HISS run on diamond cubic Si, Sn–Te complex (Sn_Si–Te_Si), net spin 0 μB at charge +2 and 1 μB at charge +1 finished: mass-weighted atomic displacement between the relaxed +2 and +1 charge states = 0.77 amu^½ Å, maximum ionic displacement between the +2 and +1 charge states = 0.05 Å
RPBE//r2SCAN+rVV10 run on Ge(100)-(2×1):H (one H per dimer atom) with 6.3 O per nm² adsorbed, removal of one surface atom as GeO(g), 1.28 nm² cell (remark: not checked against measurements; a rebuilt layer, which a real surface needn't reach; an upper bound) finished: E_removal (easiest site found, any ligands from the surface) = 2.90 eV